| compound | space group | theory | result |
|---|---|---|---|
| NiGe | C2/m | r²SCAN | interband ε2 at 3 eV 11; interband ε2 at 5 eV 14 |
| monoclinic LaPd3Zn9 | C2/m, #12 | r²SCAN | interband ε2 at 0.5 eV 143; interband ε2 at 0.75 eV 88; interband ε2 at 1 eV 45; interband ε2 at 1.25 eV 26; interband ε2 at 1.5 eV 19; interband ε2 at 2 eV 13 |